First-principles data

Q: What does r2SCAN on HSE06 geometries give for the Ga-La pair (GaHf–LaHf) in HfZrO4 (space group Pc, monoclinic) (polar orthorhombic phase, Hf and Zr in alternate (001) planes, charge -1, spin 1/2, about C1 symmetry, nucleus: O with 1 O at 2.09 Å, 1 Hf at 2.13 Å and 2 Zr at 2.15 to 2.24 Å, with the most spin) (remark: this charge is never the stable one; in a test radical the isotropic part was over 25% off the all-electron value)?
A: The isotropic hyperfine parameter a for ¹⁷O is -104 MHz and the ¹⁷O dipolar hyperfine coupling T (A∥ = a_iso + 2T) is -79.5 MHz.

Task: estimate the DD-PBE0 on HSE06 geometries result for Ta on Hf's site next to interstitial N in monoclinic HfO2 (space group P21/c) (charge +1, spin 1/2, about C1 symmetry, nucleus: O with 1 Ta at 2.00 Å and 2 Hf at 2.09 to 2.14 Å, 2.93 Å from the atom with the most spin) (remark: this charge is never the stable one).
Answer: isotropic hyperfine parameter a for ¹⁷O -4.47 MHz, ¹⁷O dipolar hyperfine coupling T (A∥ = a_iso + 2T) -3.03 MHz and net spin within the atom's Voronoi cell 0.014 electrons

Q: What does DD-PBE0 on HSE06 geometries give for Zn at the Y position (ZnY) in C-type Y2O3 (charge +1, spin 1, on the Y site with 6 O at a mean 2.28 Å, about C2 symmetry, nucleus: O with 1 Zn at 2.17 Å and 3 Y at 2.32 to 2.38 Å, 2.94 Å from the atom with the most spin, mean of 2 alike) (remark: a lower, rearranged state exists)?
A: The isotropic hyperfine parameter a for ¹⁷O is -5.20 MHz, the ¹⁷O dipolar hyperfine coupling T (A∥ = a_iso + 2T) is 3.20 MHz, the quadrupolar coupling constant χ of oxygen-17 is -3.62 MHz and the net spin within the atom's Voronoi cell is 0.071 electrons.

Task: estimate the DD-PBE0 on HSE06 geometries result for In on Ga's site next to Mg on Ga's site in beta-Ga2O3 (space group C2/m) (charge 0, spin 1/2, on the Ga site with 6 O at a mean 2.00 Å and the Ga site with 6 O at a mean 2.00 Å, about C1 symmetry, nucleus: O with 3 Ga at 1.84 to 1.96 Å, 3.05 Å from the atom with the most spin).
Answer: isotropic hyperfine parameter a for ¹⁷O -3.68 MHz, ¹⁷O dipolar hyperfine coupling T (A∥ = a_iso + 2T) -3.53 MHz, quadrupolar coupling constant χ of oxygen-17 4.76 MHz and net spin within the atom's Voronoi cell 0.018 electrons

Task: estimate the r2SCAN on HSE06 geometries result for the B-S pair (BSi–SO) in α-quartz SiO2 (space group P3221, trigonal) (charge +2, spin 1/2, about C1 symmetry, nucleus: O with 2 Si at 1.59 to 1.63 Å, 3.81 Å from the atom with the most spin) (remark: in a test radical the isotropic part was over 25% off the all-electron value).
Answer: isotropic hyperfine parameter a for ¹⁷O -4.22 MHz and ¹⁷O dipolar hyperfine coupling T (A∥ = a_iso + 2T) -0.90 MHz

Q: What does PBEsol on HSE06 geometries give for the Nb-Si pair (NbZr–SiZr) in monoclinic ZrO2 (space group P21/c, monoclinic) (charge 0, spin 1/2, about C1 symmetry, nucleus: O with 1 Nb at 2.00 Å and 2 Zr at 2.11 to 2.19 Å, 2.0 Å from the atom with the most spin)?
A: The isotropic hyperfine parameter a for ¹⁷O is 3.38 MHz, the ¹⁷O dipolar hyperfine coupling T (A∥ = a_iso + 2T) is -3.98 MHz, the quadrupolar coupling constant χ of oxygen-17 is -1.39 MHz and the net spin within the atom's Voronoi cell is 0.032 electrons.

Q: What does DD-PBE0 on HSE06 geometries give for Y on Al's site next to Zr on Al's site in alpha-Al2O3 (space group R-3c) (charge 0, spin 1/2, about C3 symmetry, nucleus: O with 3 Al at 1.83 to 1.98 Å and 1 Zr at 2.05 Å, 2.05 Å from the atom with the most spin, mean of 3 alike)?
A: The isotropic hyperfine parameter a for ¹⁷O is -0.58 MHz, the ¹⁷O dipolar hyperfine coupling T (A∥ = a_iso + 2T) is -2.77 MHz and the net spin within the atom's Voronoi cell is 0.031 electrons.

Q: What does DD-PBE0 on HSE06 geometries give for the Ga-N pair (GaMg–NO) in MgO (charge -1, spin 1/2, about C4v symmetry, nucleus: O with 5 Mg at 1.97 to 2.08 Å, 2.49 Å from the atom with the most spin) (remark: this charge is never the stable one)?
A: The isotropic hyperfine parameter a for ¹⁷O is -162 MHz, the ¹⁷O dipolar hyperfine coupling T (A∥ = a_iso + 2T) is -14.8 MHz, the quadrupolar coupling constant χ of oxygen-17 is 0.86 MHz and the net spin within the atom's Voronoi cell is 0.113 electrons.

Q: What does PBEsol on HSE06 geometries give for the P-Si pair (PSi–SiHf) in HfSiO4 (space group I41/amd, tetragonal) (charge 0, spin 1/2, about C1 symmetry, nucleus: O with 1 Si at 1.59 Å and 1 Hf at 2.07 Å, 2.33 Å from the atom with the most spin)?
A: The isotropic hyperfine parameter a for ¹⁷O is -18.5 MHz, the ¹⁷O dipolar hyperfine coupling T (A∥ = a_iso + 2T) is -4.56 MHz, the quadrupolar coupling constant χ of oxygen-17 is -2.52 MHz and the net spin within the atom's Voronoi cell is 0.034 electrons.

Q: What does PBEsol on HSE06 geometries give for Co at the Ti position (CoTi) in rutile TiO2 (charge -2, spin 3/2, about D2h symmetry, nucleus: O with 3 Ti at 1.95 to 1.97 Å, 4.53 Å from the atom with the most spin, mean of 2 alike)?
A: The isotropic hyperfine parameter a for ¹⁷O is -0.30 MHz, the ¹⁷O dipolar hyperfine coupling T (A∥ = a_iso + 2T) is -0.23 MHz, the quadrupolar coupling constant χ of oxygen-17 is 0.92 MHz and the net spin within the atom's Voronoi cell is 0.004 electrons.